DFT results

Hf2TiO6 in P-3m1; PBE; calculated bandgap 1.9 eV